Simulation summary

Compound, Symmetry, experiment, Theory, Result
Ba3In2WO9, P-3m1, -, r2SCAN meta-GGA, mass per unit volume 7.42 g/cm³; ΔE vs. competing phases 8 meV/atom; cohesive energy Ec 5.57 eV per atom
rock-salt HfC, -, density 12.3 g/cm³ (fcc), r2SCAN meta-GGA, mass per unit volume 12.66 g/cm³; DOS(EF) 0.11 per eV per atom